Computed values

With r2SCAN, we obtain for Pb3SnTe4 (Cmmm) an a of 9.191 Å, a cell length b of 12.99 Å and a c-axis lattice parameter of 4.591 Å.

With HSE06, we obtain for substitutional cobalt on the germanium site (CoGe) in orthorhombic MgGeN₂ (12.5% Co doping) an a of 5.508 Å, a cell length b of 6.592 Å, a c-axis lattice parameter of 5.166 Å, a mean dopant–neighbour distance over the 4 closest atoms of 1.880 Å and a volumetric strain based on volume per atom of 0.217 %.

Calculations on TiRuGe (Pnma) with r2SCAN yield an a of 6.087 Å, a cell length b of 4.011 Å and a c-axis lattice parameter of 7.417 Å.

Calculations on V₂Fe₂PtNi₃ (I4mm) with PBEsol yield an a of 3.577 Å, a c-axis lattice parameter of 14.66 Å, a density ρ of 10.35 g/cm³, an average distance from each atom to its closest neighbor of 2.508 Å and an average bond length from Fe to its 12 closest atoms of 2.537 Å.

Calculations on substitutional lithium on the cobalt site (LiCo) (next to 3 B) in tau-Co₂₃B₆ (1 in every 23 substituted) with r2SCAN yield an a of 10.37 Å, a mean dopant–neighbour distance over the 3 closest atoms of 2.166 Å and a volumetric strain based on volume per atom of 0.283 %.

With r2SCAN, we obtain for Ag substituting for In in CoPdAu2In (P3m1) (1 in 6) an a of 4.304 Å, a c-axis lattice parameter of 5.661 Å, a mean dopant–neighbour distance over the 11 closest atoms of 2.944 Å and a volumetric strain based on volume per atom of -0.349 %.

With PBEsol, we obtain for substitutional zirconium on the yttrium site (ZrY) in Y₂BiO₂ (I4/mmm) (1 in every 10 substituted) an a of 3.829 Å, a c-axis lattice parameter of 13.05 Å, a mean dopant–neighbour distance over the 4 closest atoms of 2.073 Å and a volumetric strain based on volume per atom of -2.624 %.

With r2SCAN, we obtain for HfZr5N5 (P-1) an a of 4.589 Å, a cell length b of 5.618 Å and a c-axis lattice parameter of 6.453 Å.

Calculations on Al substituting for Co in B20 CoSi (P213) (12.5% Al) with r2SCAN yield an a of 4.447 Å, a mean dopant–neighbour distance over the 13 closest atoms of 2.557 Å and a volumetric strain based on volume per atom of 4.431 %.

With r2SCAN, we obtain for substitutional palladium on the rhodium site (PdRh) (site 1 of 2) in Rh₃Ni₂CuAl₆ (C2/m) (1 in every 9 substituted) an a of 8.351 Å, a cell length b of 5.887 Å, a c-axis lattice parameter of 6.599 Å, a mean dopant–neighbour distance over the 8 closest atoms of 2.570 Å and a volumetric strain based on volume per atom of 0.403 %.

With r²SCAN+rVV10, we obtain for Zr2Sn2S3Se5 (P3m1) an a of 3.756 Å and a c-axis lattice parameter of 24.32 Å.

Calculations on CdZrBi (P4/nmm) with r2SCAN yield an a of 4.547 Å, a c-axis lattice parameter of 7.326 Å, a density ρ of 9.049 g/cm³, an average distance from each atom to its closest neighbor of 3.048 Å and an average bond length from Zr to its 12 closest atoms of 3.161 Å.

With r2SCAN, we obtain for AlB4N4As (I-4m2) an a of 2.828 Å and a c-axis lattice parameter of 20.33 Å.

With r2SCAN, we obtain for Sn₈Si₄Ge₁₁N (Amm2) an a of 12.33 Å, a cell length b of 7.985 Å and a c-axis lattice parameter of 12.33 Å.

With r2SCAN, we obtain for SnGe₅ (P-3m1) an a of 4.107 Å and a c-axis lattice parameter of 20.41 Å.

Calculations on substitutional nickel on the germanium site (NiGe) in rutile GeO₂ (1 in every 16 substituted) with r2SCAN yield an a of 4.403 Å, a c-axis lattice parameter of 2.869 Å, a mean dopant–neighbour distance over the 6 closest atoms of 1.872 Å and a volumetric strain based on volume per atom of -0.386 %.

Calculations on substitutional tin on the gallium site (SnGa) in Mn₂RhGa (F-43m) (1 in every 8 substituted) with PBEsol (remark: not the ground state) yield an a of 5.967 Å, a mean dopant–neighbour distance over the 8 closest atoms of 2.694 Å and a volumetric strain based on volume per atom of 0.576 %.

With r2SCAN, we obtain for D019 Ni₃Al an a of 5.010 Å and a c-axis lattice parameter of 4.040 Å.

Calculations on Li substituting for Al in AgAlO2 (P63/mmc) (1 in 8) with r2SCAN yield an a of 2.894 Å, a c-axis lattice parameter of 12.11 Å, a mean dopant–neighbour distance over the 6 closest atoms of 2.011 Å and a volumetric strain based on volume per atom of -0.271 %.

With r2SCAN, we obtain for Fe substituting for Ru (site 3 of 6) in Ru6NiCu2Al5 (P4mm) (16.7% Fe) an a of 3.008 Å and a c-axis lattice parameter of 19.93 Å.

With r2SCAN, we obtain for substitutional lutetium on the yttrium site (LuY) in Y₂CoIn₈ (Cmmm) (1 in every 6 substituted) an a of 6.436 Å, a cell length b of 6.468 Å, a c-axis lattice parameter of 12.06 Å, a mean dopant–neighbour distance over the 12 closest atoms of 3.216 Å and a volumetric strain based on volume per atom of -0.429 %.

Calculations on In substituting for Cu in stannite Cu2ZnSiTe4 (I-42m) (1 in 8) with r2SCAN yield an a of 6.084 Å, a c-axis lattice parameter of 11.94 Å, a mean dopant–neighbour distance over the 4 closest atoms of 2.807 Å and a volumetric strain based on volume per atom of 3.910 %.

With PBEsol, we obtain for substitutional barium on the gadolinium site (BaGd) in Gd₂Ti₂O₇ pyrochlore (1 in every 8 substituted) an a of 10.21 Å, a mean dopant–neighbour distance over the 2 closest atoms of 2.457 Å and a volumetric strain based on volume per atom of 2.609 %.

With r2SCAN, we obtain for substitutional gold on the nickel site (AuNi) (next to 2 Cr, 2 Fe and 8 Ni) in CrFeNi₆ (P4/mmm) (1 in every 24 substituted) an a of 3.554 Å, a c-axis lattice parameter of 7.125 Å, a mean dopant–neighbour distance over the 12 closest atoms of 2.581 Å and a volumetric strain based on volume per atom of 2.440 %.